DFT results

ZnSnP2 (P-4m2) by r2SCAN meta-GGA => formation enthalpy -0.3 eV per atom [experiment: ZnSnP2 (I-42d): formation enthalpy -86.6 kJ/mol, or -0.224 eV/atom]
silver tantalum fluoride AgTaF<sub>8</sub> (Pbcn, #60) by r2SCAN+rVV10 => modulus of rigidity 14 GPa, Young's modulus 35 GPa
LuAG (Al<sub>5</sub>Lu<sub>3</sub>O<sub>12</sub>) by r2SCAN meta-GGA => formation enthalpy -3.6 eV per atom
La<sub>3</sub>Sb<sub>2</sub>Te<sub>3</sub> (P6<sub>3</sub>/mcm, #193), face: (0 0 1) by DFT (PBEsol) => weighted surface energy of the Wulff shape 0.47 J/m2, dominant facet family's share of the equilibrium crystal shape (ECS) area 61 %, Wulff shape flatness 1, Wulff shape elongation 1.24, sphericity of the Wulff shape 0.89, formation energy E<sub>f</sub> of 5 nm NPs -1.159 eV per atom
Cu<sub>2</sub>Nb<sub>2</sub>SSe<sub>3</sub> (P2<sub>1</sub>/c, #14) by r2SCAN+rVV10 => lowest energy change on exchanging the positions of two dissimilar atoms 4.53 eV
GeO<sub>4</sub>Pb (I4<sub>1</sub>/a, #88) by r2SCAN meta-GGA => formation enthalpy -1.3 eV per atom
manganese tantalum oxide MnTa<sub>3</sub>O<sub>6</sub> (C2/m, #12) by r2SCAN meta-GGA => bulk modulus B<sub>0</sub> 212 GPa
lanthanum bismuth sulfide La<sub>2</sub>BiS (R-3m, #166) by r2SCAN+rVV10 => total magnetic moment per atom 0.0 μB/atom